DFT results

amorphous In-Ga-Zn-O (In:Ga:Zn = 3:2:1), O atom (bonded to 3 In and 1 Zn; 2.95 Å from the defect) at an O vacancy holding one H (charge -1; as H on metal; the missing O was bonded to 2 In, 1 Ga and 1 Zn; nearest metals Ga at 1.6 Å, In at 2.1 Å, In at 2.2 Å, Zn at 2.9 Å and Zn at 3.0 Å) | LAK on r2SCAN geometries (remark: such values missed their lab check; a learned potential made the glass; it may ionize in a larger cell; metals trap two of the electrons, and in HSE06 such forms are almost never as stable as charge +1) | ¹⁷O C_Q 2.44 MHz
Y2O3 in non-crystalline form, one H2 molecule, at one cell's bottleneck, in a ring of 3 Y and 3 O atoms, centred 1.68 Å from the nearest atom of the undisturbed glass, closest contact H to O 1.62 Å | r2SCAN on r2SCAN+rVV10 geometries (remark: not checked against measurements; a learned potential made the glass; bonds of the glass change; for the intact gas, which may also react with the glass; counted from a lower form of the glass; a lower path may be missing) | activation energy for permeation, from the gas phase to the top of the easiest path through the glass 1.95 eV | diffusion energy barrier ΔE_diff (top of the easiest pathway through the glass, with the lowest-energy site as zero) 1.82 eV
C (Fd-3m), Cr on C's site, net spin 2 μB at charge 0 and 1 μB at charge -1 | DFT-HSE06 | total mass-weighted distortion ΔQ (0/-1) 0.18 amu^½ Å | max. atomic displacement, 0/-1 0.01 angstrom
Al(CH3)3* → Al(CH3)2* + CH3* step on a mixed Al/Co-terminated CoAl(110) slab carrying 6.6 co-adsorbed CO per nm², 0.91 nm² surface supercell | harmonic transition-state theory on rev-vdW-DF2 (remark: this method missed its lab check on clean surfaces' barriers; an adsorbed state may be short-lived; the layer rearranges into a higher form than its reference, and a lower one may exist; no saddle, as the path falls straight to the products; DFT didn't follow the whole path) | log10 of the forward rate coefficient in s⁻¹ at 200 °C 11.0 | log10 of the forward rate coefficient in s⁻¹ at 300 °C 11.1 | log10 of the forward rate coefficient in s⁻¹ at 400 °C 11.1
amorphous In-Ga-Zn-O (In:Ga:Zn = 2:1:1), O atom (bonded to 2 In, 1 Ga and 1 Zn at 1.98 to 2.11 Å), pristine, quenched model 8 | r2SCAN with semicore states (remark: such values missed their lab check; a learned potential made the glass) | ¹⁷O C_Q 1.82 MHz
gaseous WH(OOH)Cp2 | ωB97X-D3(BJ) | permanent electric dipole moment (μ) 1.90 D
process H2O2 + SiF2(OH)(NHSiH3) → SiH3(NH2) + SiF2(OH)(OOH) in the aqueous phase, undissociated solutes at 1 mol L⁻¹ in pure water, no explicit solvent molecules | ωB97M-V/SMD//B3LYP-D4 (remark: checked against only a few measurements) | free energy of reaction ΔG_r (T = 25 °C) 2.9 kJ mol⁻¹ | Δ_rE (electronic) 5.7 kJ mol⁻¹
amorphous Ga-Zn oxide (Ga:Zn = 1:5), O atom (bonded to 5 Zn; to 4 Zn without the defect; 3.56 Å from the defect) at an O vacancy (charge +2; the missing O was bonded to 4 Zn; nearest metals Zn at 2.3 Å, Zn at 2.4 Å, Zn at 2.6 Å, Zn at 3.3 Å and Zn at 3.4 Å) | DFT-r2SCAN (remark: not checked against measurements; a learned potential made the glass; without the cell's charged background, about 0.2 eV higher per unit of positive charge; with the core hole its sign may differ) | O 1s binding energy shift in the initial-state approximation, relative to the O mean in the pristine film -0.42 eV | initial-state O 1s core-level binding energy shift relative to the same atom in the defect-free structure 0.02 eV